Calculated properties

Q: What does HSE06 on r2SCAN geometries give for SiC (polytype 4H, P63mc) with 7.6×10²⁰ cm⁻³ of Sn impurities at 1.56% occupancy of the C sublattice (periodic array of neutral dopants, site beside 4 Si (hexagonal), at the undoped r2SCAN lattice, site symmetry 3m, no spin-orbit coupling) (remark: not checked against measurements; another form is close in energy, and other methods may prefer it)?
A: The calculated mean energy of the in-gap impurity band above the valence band maximum is 0.83 eV, the calculated onset of the in-gap impurity band (VBM set to zero) is 0.62 eV, the calculated upper limit of the impurity-induced band of gap states above the valence band maximum (VBM) is 1.15 eV, the fractional occupancy f of the in-gap impurity band is 100 %, the Sn character of the in-gap impurity band is 33 % and the percentage of the dopant-induced band in the gap residing on the atoms next to tin is 20 %.